Simulation summary

Compound	Symmetry	Method	Result
C13H14ClN5	P-1	r²SCAN+rVV10	effective electron mass at 14° to the c direction 8.0 m_e; me* (26° from [100]) 16 m_e; electron effective mass at 17° from the normal to the ac plane 30 m_e
Ti-Pd-Cu compound TiPd3Cu	Cmcm, orthorhombic	r2SCAN meta-GGA	average net Bader charge per Ti atom 1.57 e; average net Bader charge per Pd atom -0.51 e; average net Bader charge per Cu atom -0.04 e
Ba2Al3Si2	C2/m	r2SCAN meta-GGA	400–700 nm absorption cross section per volume of a sphere in water in the small-particle limit 11 μm²/μm³; 700–1350 nm absorption cross section per volume of a sphere in water in the small-particle limit 5.1 μm²/μm³
C17H13N3OS	P21/m, monoclinic	HSE06 hybrid DFT	calculated lowest direct bandgap 2.65 eV; bandgap calculated with spin–orbit coupling (SOC) 2.61 eV
Na3Pu3SbSe8	R-3m, rhombohedral	r²SCAN+rVV10	DOS at the Fermi level (SOC included) 0.65 per eV per atom
GdCo2CmO6	Pmc21, orthorhombic	r²SCAN+U	EFG Vzz (Gd) -13.1 ×10²¹ V/m²; Gd quadrupolar asymmetry parameter ηQ 0.26; magnitude of CQ(Gd) 402 MHz; frequency of the uppermost Gd NQR line 203 MHz; EFG Vzz (Co) 2.16 ×10²¹ V/m²; Co quadrupolar asymmetry parameter ηQ 0.71
Ti4ZnPN2	P-6m2, hexagonal	r2SCAN meta-GGA	mean Bader basin volume V_Bader of Ti 9.4 Å³; mean Bader basin volume V_Bader of Zn 21.4 Å³; mean Bader basin volume V_Bader of P 18.4 Å³; mean Bader basin volume V_Bader of N 11.7 Å³
neptunium technetium silicide (Np2Tc3Si4)	P21/c, monoclinic	r2SCAN meta-GGA	electronic DOS at the Fermi energy 0.55 per eV per atom